- non-crystalline HfO2 with 6.7 surface OH groups per square nanometer, reaction O-H* + HfCpCl3 → O-Hf(C5H5)Cl2* + HCl (HfCpCl3 = trichloro(cyclopentadienyl)hafnium) at a full inhibitor layer of acetic acid (bound by AcOH + OH* → C2H3O2* + H2O; 6.7 per nm²), less one molecule per cell,, cell footprint 1.19 nm², gas pressure set to 10 Pa: transition-state theory on ωB97M-V//r2SCAN+rVV10 (remark: not checked against measurements; a surface atom is drawn up, over an unknown barrier; from a constrained structure, not a true saddle; one patch of a glass that a learned potential made; with estimated vibrations) log10[k(250 °C)/s⁻¹] for the adsorbed precursor state reacting -10.5